CsSbO₃ (R3̄)
functional: HSE
computed least direct gap: 4.31 eV

Ag2Cu2O3 (I41/amd)
functional: r²SCAN
magnetic moment: 0.00 μB per atom

Pd(100)|MgO|NiO|MgO at −1% strain
functional: PBE
work function: 3.45 eV
ordering energy: 126 meV
work of separation: 1.11 J/m²

Cu/Pd(100) (T = 300 K, F = 0.01 ML/s)
functional: PBE barriers and bonds in kinetic Monte Carlo
log10 of the islands per cm²: 13.20
seed left bare at 1 ML: 0.376 %

Ba2Sc2O5 (Ima2)
functional: r²SCAN
formation energy: -3.42 eV per atom

H/Ge₁Si₁/F hole-doped to 6×10¹² cm⁻² at a strain of −2.5%
functional: r²SCAN
Stark shift of the gap: 37 meV

GaN: GaN with 3 Be and 2 H added, and 3 Ga removed, in charge state −1, structure 4c6161
functional: PBEsol
energy from the start: -1.50 eV

Rb2Si3B2O10 (Fdd2)
functional: HSE
computed band gap: 7.31 eV